Calculations on a (100) film of Na2Tl3Br5 (about 13 Å thick (on the ordered crystal's own axes), with In for the outermost Tl) with DFT (r2SCAN) yield a calculated band gap of 2.96 eV.
Calculations on a (100)-oriented surface of ClIPb (P4/nmm, #129) (d_slab = 14.2 Å) with DFT (r2SCAN) yield a calculated band gap of 2.97 eV.
With HSEsol, we obtain for the (001) surface of ScSbTe (Pnma) (14.5 Å film) a calculated band gap of 0.57 eV.
Calculations on GePb3Se4 (C2/m, #12) with hybrid DFT (HSE06) yield a calculated band gap of 0.39 eV.
Calculations on a (110)-oriented surface of Ru3Ti5 (P4/mmm, #123) (d_slab = 4.3 Å) with DFT-LDA yield a calculated band gap of 0.00 eV.
With hybrid DFT (HSE06), we obtain for ZnIn2SiN4 (Fmm2) a calculated band gap of 2.14 eV.
Calculations on a freestanding sheet of Bi2PoSe2 (R3m, #160) (1-layer slab) with r2SCAN+D3(BJ) yield a calculated band gap of 1.06 eV.
Calculations on a (100)-oriented surface of Au2Cu2Sn (P4/mbm, #127) (d_slab = 10.4 Å) with DFT (PBEsol) yield a calculated band gap of 0.00 eV.
With WC, we obtain for Nb5W (C2/m, #12) a calculated band gap of 0.00 eV.
Calculations on a (11-20)-oriented surface of CF2N2Sr2 (P-3m1, #164) (d_slab = 8.0 Å) with hybrid DFT (HSE06) yield a calculated band gap of 3.79 eV.
Calculations on a (001)-oriented surface of Ag5Pd4 (I4/mmm, #139) (d_slab = 7.9 Å) with HSE12s yield a calculated band gap of 0.00 eV.
Calculations on a (10-10)-oriented surface of Cu2Pt (P-3m1, #164) (d_slab = 9.2 Å) with HSE12s yield a calculated band gap of 0.00 eV.
Calculations on a (010)-oriented surface of GeNiV (P21/m, #11) (d_slab = 4.0 Å) with r2SCAN+rVV10 yield a calculated band gap of 0.00 eV.
Calculations on a (001)-oriented surface of Al2Sc3Zn4 (C2/m, #12) (d_slab = 21.8 Å) with BLYP yield a calculated band gap of 0.00 eV.
Calculations on CGeSi8 (R3m, #160) with hybrid DFT (HSE06) yield a calculated band gap of 0.00 eV.
Calculations on a film with its surfaces parallel to the (010) planes of Ni2Sc2Zn (thickness ≈ 8 Å, indices referred to the ordered cell, Pt substituted for the outermost Ni) with HISS yield a calculated band gap of 0.00 eV.